DFT results

- molecular O<sub>2</sub> at an interstitial site in a-In-Zn-O (In:Zn atomic ratio 2:1), charge -1, as a superoxide ion, with O bonded to In at 2.36 Å, Zn at 2.41 Å, and O bonded to Zn at 2.30 Å, In at 2.35 Å, Zn at 2.48 Å: r2SCAN meta-GGA (remark: a learned potential made the glass) O-O bond length 1.337 Å, highest harmonic wavenumber of the defect's atoms, with the host held 1080 cm-1, mean Bader charge of that O -0.43 e
- molecular O<sub>2</sub> at an interstitial site in a-Ga-Zn-O (Ga:Zn atomic ratio 1:1), charge -1, as a superoxide ion, with O bonded to Ga at 2.14 Å, Zn at 2.19 Å, and O bonded to Ga at 1.95 Å, Zn at 2.30 Å: r2SCAN meta-GGA (remark: a learned potential made the glass) O-O bond length 1.330 Å, highest harmonic wavenumber of the defect's atoms, with the host held 1110 cm-1, mean Bader charge of that O -0.42 e
- O interstitial in amorphous In-Ga-Zn-O (In:Ga:Zn = 1:1:2), charge 0, as a peroxide ion, with O bonded to Zn at 2.01 Å, In at 2.17 Å, and O bonded to Zn at 1.97 Å, In at 2.29 Å: r2SCAN meta-GGA (remark: a learned potential made the glass) O-O bond length 1.485 Å, highest harmonic wavenumber of the defect's atoms, with the host held 863 cm-1, mean Bader charge of that O -0.71 e
- +2 charge state of the peroxide created when holes self-trap in amorphous InGaZnO<sub>4</sub> with its density lowered to 5.53 g/cm³, charge +2, as a peroxide ion, with O bonded to Zn at 1.99 Å, Zn at 2.04 Å, and O bonded to Zn at 2.07 Å, In at 2.17 Å: r2SCAN meta-GGA (remark: a learned potential made the glass; the holes would rather be in the valence band) O-O bond length 1.512 Å, highest harmonic wavenumber of the defect's atoms, with the host held 804 cm-1, mean Bader charge of that O -0.69 e